First-principles data

At the DFT-r2SCAN level, Ca2AsCl [P3m1] (remark: doubtful: it includes the strain energy of another functional's geometry) shows an energy of formation of -1.89 eV/atom. At the DFT-PBEsol level, K2PtC2 [P-3m1] (under biaxial strain of +4.5% in the (11-20) plane, other dimensions fixed) shows an energy relative to the unstrained cell of 49.66 meV/atom and a mean in-plane stress, positive in tension of 7.224 GPa. At the PET-OMat-S (machine-learned potential) level, ordered In0.75Ga0.25P [R3m] (-1% uniaxial deformation along [0001]) shows an energy relative to the unstrained cell of 0.858 meV/atom and a uniaxial stress, positive in tension of -1.111 GPa. According to DFT-PBEsol, an ultrathin sheet of InSe has an ionization energy of 6.00 eV.